PBE run on Li3SrScTe4 [P-43m] (remark: doubtful) finished: effective mass of electrons = 1.14 m_0
PBEsol run on InGa2As3 [Imm2, orthorhombic], 2 GPa (remark: doubtful: the gap is so narrow that the bands may be inverted) finished: effective mass of electrons = 0.02 m_0
LDA run on 10H-zinc sulfide [P63mc, hexagonal], -1.6% (0001) biaxial strain finished: effective mass of electrons = 0.17 m_0 [measured: unstrained ZnS (phase not stated): electron mass 0.28 m_e (300 K)]
PBE run on Rb3As5O9 [P31m, trigonal] finished: effective mass of electrons = 0.65 m_0
r²SCAN run on Hf2ZrTiO8 [R3m, rhombohedral], 4 GPa finished: effective mass of electrons = 2.68 m_0
PBEsol run on NaSbBr4, sheet finished: effective mass of electrons = 0.46 m_0
rVV10 run on Hf2ZrTiS8, sheet finished: effective mass of electrons = 0.56 m_0
GLLB-SC run on vacancy-ordered double perovskite cesium tellurium chloride, +1% (001) biaxial strain finished: effective mass of electrons = 0.82 m_0
r²SCAN+rVV10 run on BeBrCl [Pbam, orthorhombic], under uniaxial strain of -2% in the [001] direction finished: effective mass of electrons = 0.55 m_0
PBE run on KHF2 [I4/mcm], +1.5% uniaxial strain along [100] finished: effective mass of electrons = 0.57 m_0
PW91 run on tetragonal perovskite barium titanate finished: effective mass of electrons = 0.62 m_0 [measured: electron mass 6.5 m_e]
PBEsol run on ordered Ge0.5Si0.5O2 [Cc, monoclinic], +2% (100) biaxial strain finished: effective mass of electrons = 0.54 m_0
PBE run on CdMgSn2O6 [R3, rhombohedral] finished: effective mass of electrons = 0.22 m_0
PBE run on ordered Cs0.75Rb0.25F [Cmmm, orthorhombic] finished: effective mass of electrons = 0.44 m_0
PBE run on Sn3Ge5S3Se5, sheet finished: effective mass of electrons = 0.33 m_0
RPBE run on Sr3Hf2SnO9 [P4/mmm] finished: effective mass of electrons = 0.42 m_0
r²SCAN run on ordered Rb1.5Li0.5O [Pn-3m, cubic] finished: effective mass of electrons = 0.43 m_0
LAK run on GaVO4 [Cmmm] finished: effective mass of electrons = 0.87 m_0
r²SCAN run on cubic lead zirconate finished: effective mass of electrons = 0.29 m_0
PBEsol run on ordered Ga0.75Al0.25As [Pm, monoclinic] finished: effective mass of electrons = 0.05 m_0
TASK run on Li8HfO6 [R-3] (remark: doubtful) finished: effective mass of electrons = 1.84 m_0
r²SCAN run on wurtzite cadmium selenide finished: effective mass of electrons = 0.10 m_0 [measured: electron mass 0.13 m_e (mean value)]
PBEsol+D3 run on ordered Sn0.5Si0.5O2 [P2, monoclinic], +2% uniaxial deformation along [010], cell otherwise fixed finished: effective mass of electrons = 0.47 m_0
PBEsol+D3(BJ) run on ordered AlSb0.25As0.75 [P-43m, cubic], under uniaxial strain of -3% in the [001] direction finished: effective mass of electrons = 0.17 m_0